First-principles data

compound  system  functional  remark  result
the reaction SiBrCH3* → SiCH3* + Br* on Mo(110)  -  RPBE//rev-vdW-DF2  the saddle is mainly another motion than the bond's breaking  activation barrier from the adsorbed reactant 0.03 eV
H-transfer step from adsorbed CH3CH to the Rh(100) surface, CH3CH* → CH3C* + H*  -  optB88-vdW//rev-vdW-DF2  the same calculation in rev-vdW-DF2 missed its lab check  activation barrier from the adsorbed reactant 0.08 eV
dissociation of adsorbed cyclo[CCH2CH2CHCHCHCH2CH] into cyclo[CCH2CH2CCHCH2CHCH]* and H* on Ir(100)  -  RPBE//rev-vdW-DF2  -  activation barrier from the adsorbed reactant 0.59 eV
elementary step HCOOH* → HCO* + OH* over Ru(10-15) at a (Cp) precoverage of 1.8 per nm²  1.69 nm² cell  rev-vdW-DF2  this method missed its lab check on clean surfaces' barriers  activation barrier from the adsorbed reactant 0.43 eV; reverse activation barrier from the separately adsorbed products 1.61 eV